Computed values

Calculations on an O atom (bonded to 3 In and 1 Ga; 2.50 Å from the defect) at interstitial H (charge -1; as H on metal; nearest metals Ga at 1.6 Å, Zn at 2.4 Å, Zn at 2.4 Å, Zn at 2.8 Å and In at 3.0 Å) in low-density amorphous InGaZnO4 (5.24 g/cm³) with DFT (r2SCAN) (remark: such values missed their lab check; a learned potential made the glass; usually not the lowest form at this charge) yield a ¹⁷O quadrupolar coupling constant C_Q of -1.45 MHz and a quadrupolar asymmetry parameter ηQ of 0.64.